Calculated properties

| compound | case | theory | remark | result |
|---|---|---|---|---|
| parallel bilayer of PtS2 on HfS2 in AbC CaB stacking | sites lettered from the bottom, anions in capitals, strained to a common lattice | DFT (LDA) | not checked against measurements | interlayer sliding energy measured from the AbC AbC registry 95.76 meV per unit cell; interlayer distance between facing atomic planes 3.466 Å; potential step (top vacuum minus bottom vacuum) 130.1 mV |
| bilayer van der Waals heterostructure of PtSe2 on ZrS2 with parallel AbC BcA stacking | sites lettered from the bottom, anions in capitals, strained to a common lattice | optB86b-vdW | not checked against measurements; sensitive to the choice of valence shells | interlayer sliding energy measured from the AbC AbC registry 24.43 meV per unit cell; interlayer distance between facing atomic planes 3.048 Å |
| parallel bilayer of HfSe2 on ZrSe2 midway between AbC AbC and AbC BcA stacking | sites lettered from the bottom, anions in capitals, strained to a common lattice | rev-vdW-DF2 in Quantum ESPRESSO on VASP's geometries | not checked against measurements; sensitive to the choice of valence shells | interlayer sliding energy measured from the AbC AbC registry 28.40 meV per unit cell |
| parallel bilayer of PtSe2 with its upper layer shifted 1/6 of the cell's long diagonal from AbC CaB stacking | sites lettered from the bottom, anions in capitals, AbC AbC is at 1/3 | r²SCAN+rVV10 | not checked against measurements | interlayer sliding energy measured from the AbC AbC registry 71.21 meV per unit cell; interlayer distance between facing atomic planes 3.485 Å |